Calculated properties

We ran LAK on r2SCAN geometries on the 24 Zn atoms in amorphous InGaZnO4 of low density (4.75 g/cm³) (defect-free, quenched sample 7) (remark: such values missed their lab check; a learned potential made the glass) and found that its mean size of the quadrupole coupling C_Q of ⁶⁷Zn (over all) is 27.4 MHz, its mean size of the quadrupole coupling C_Q of ⁶⁷Zn (over the 3 bonded to 3 O) is 51.4 MHz and its mean size of the quadrupole coupling C_Q of ⁶⁷Zn (over the 21 bonded to 4 O) is 24.0 MHz.

When the 14 Zn atoms in amorphous In-Ga-Zn oxide (In:Ga:Zn = 3:1:1) (defect-free, quenched sample 2) is calculated with HSE06 on r2SCAN geometries (remark: such values missed their lab check; a learned potential made the glass), the mean size of the quadrupole coupling C_Q of ⁶⁷Zn (over all) is 20.3 MHz, the mean size of the quadrupole coupling C_Q of ⁶⁷Zn (over the 9 bonded to 4 O) is 20.4 MHz and the mean size of the quadrupole coupling C_Q of ⁶⁷Zn (over the 5 bonded to 5 O) is 20.2 MHz.

When the 48 Zn atoms in a-GaZnO (Ga:Zn = 1:2) (defect-free quenched configuration #1) is calculated with HSE06 on r2SCAN geometries (remark: such values missed their lab check; a learned potential made the glass), the mean size of the quadrupole coupling C_Q of ⁶⁷Zn (over all) is 22.1 MHz, the mean size of the quadrupole coupling C_Q of ⁶⁷Zn (over the 41 bonded to 4 O) is 21.6 MHz and the mean size of the quadrupole coupling C_Q of ⁶⁷Zn (over the 6 bonded to 5 O) is 20.1 MHz.

When the 24 Zn atoms in amorphous oxide with a metal composition of In:Ga:Zn = 5:1:3 (defect-free quenched configuration #3) is calculated with HSE06 on r2SCAN geometries (remark: such values missed their lab check; a learned potential made the glass), the mean size of the quadrupole coupling C_Q of ⁶⁷Zn (over all) is 19.9 MHz, the mean size of the quadrupole coupling C_Q of ⁶⁷Zn (over the 20 bonded to 4 O) is 20.8 MHz and the mean size of the quadrupole coupling C_Q of ⁶⁷Zn (over the 4 bonded to 5 O) is 15.4 MHz.

When amorphous In-Zn oxide (In:Zn = 1:3) (defect-free) is calculated with LAK on r2SCAN geometries (remark: such values missed their lab check; a learned potential made the glass), the mean size of the quadrupole coupling C_Q of ⁶⁷Zn (highest of 4 quenched samples) is 21.5 MHz and the scatter (1σ) of the mean size of the quadrupole coupling C_Q of ⁶⁷Zn (over 4 quenched samples) is 0.6 MHz.

When the 24 Zn atoms in amorphous In-Ga-Zn oxide (In:Ga:Zn = 3:1:2) (defect-free, quenched sample 4) is calculated with DFT (r2SCAN) (remark: such values missed their lab check; a learned potential made the glass), the mean size of the quadrupole coupling C_Q of ⁶⁷Zn (over all) is 20.9 MHz, the mean size of the quadrupole coupling C_Q of ⁶⁷Zn (over the 18 bonded to 4 O) is 21.3 MHz and the mean size of the quadrupole coupling C_Q of ⁶⁷Zn (over the 6 bonded to 5 O) is 19.6 MHz.

We ran r2SCAN with semicore states on the 42 Zn atoms in amorphous oxide with a metal composition of In:Ga:Zn = 1:3:6 (defect-free quenched configuration #2) (remark: such values missed their lab check; a learned potential made the glass) and found that its mean size of the quadrupole coupling C_Q of ⁶⁷Zn (over all) is 22.5 MHz, its mean size of the quadrupole coupling C_Q of ⁶⁷Zn (over the 28 bonded to 4 O) is 23.0 MHz and its mean size of the quadrupole coupling C_Q of ⁶⁷Zn (over the 12 bonded to 5 O) is 16.1 MHz.

We ran LAK on r2SCAN geometries on the 12 Zn atoms in amorphous In-Ga-Zn oxide (In:Ga:Zn = 3:2:1) (defect-free, quenched sample 2) (remark: such values missed their lab check; a learned potential made the glass) and found that its mean size of the quadrupole coupling C_Q of ⁶⁷Zn (over all) is 22.1 MHz, its mean size of the quadrupole coupling C_Q of ⁶⁷Zn (over the 8 bonded to 4 O) is 22.7 MHz and its mean size of the quadrupole coupling C_Q of ⁶⁷Zn (over the 4 bonded to 5 O) is 20.9 MHz.

We ran r2SCAN with semicore states on the 12 Zn atoms in a-InZnO (In:Zn = 5:1) (defect-free quenched configuration #1) (remark: such values missed their lab check; a learned potential made the glass) and found that its mean size of the quadrupole coupling C_Q of ⁶⁷Zn (over all) is 22.3 MHz, its mean size of the quadrupole coupling C_Q of ⁶⁷Zn (over the 8 bonded to 4 O) is 22.9 MHz and its mean size of the quadrupole coupling C_Q of ⁶⁷Zn (over the 4 bonded to 5 O) is 21.2 MHz.

When the 18 Zn atoms in amorphous In-Ga-Zn oxide (In:Ga:Zn = 1:2:1) (defect-free, quenched sample 4) is calculated with DFT (r2SCAN) (remark: such values missed their lab check; a learned potential made the glass), the mean size of the quadrupole coupling C_Q of ⁶⁷Zn (over all) is 24.2 MHz and the mean size of the quadrupole coupling C_Q of ⁶⁷Zn (over the 17 bonded to 4 O) is 24.4 MHz.

We ran HSE06 on r2SCAN geometries on the 24 Zn atoms in amorphous oxide with a metal composition of In:Ga:Zn = 1:3:2 (defect-free quenched configuration #4) (remark: such values missed their lab check; a learned potential made the glass) and found that its mean size of the quadrupole coupling C_Q of ⁶⁷Zn (over all) is 20.6 MHz, its mean size of the quadrupole coupling C_Q of ⁶⁷Zn (over the 20 bonded to 4 O) is 20.9 MHz and its mean size of the quadrupole coupling C_Q of ⁶⁷Zn (over the 4 bonded to 5 O) is 18.9 MHz.

When the 18 Zn atoms in amorphous oxide with a metal composition of In:Ga:Zn = 2:1:1 (defect-free quenched configuration #5) is calculated with LAK on r2SCAN geometries (remark: such values missed their lab check; a learned potential made the glass), the mean size of the quadrupole coupling C_Q of ⁶⁷Zn (over all) is 20.3 MHz and the mean size of the quadrupole coupling C_Q of ⁶⁷Zn (over the 16 bonded to 4 O) is 19.6 MHz.